Calculated properties

According to HSE, a zirconium dopant on a titanium site in HfTiN₂O (I4mm, No. 107) (1/5 substitution) (remark: doubtful: it includes the strain energy of another functional's geometry) has a substitution energy of -0.49 eV.
At the HSE level, Pd substituting for Ni (5-fold site) in SrNi2Ga2 (Cmme) (1 in 12) shows a substitution energy of -1.16 eV.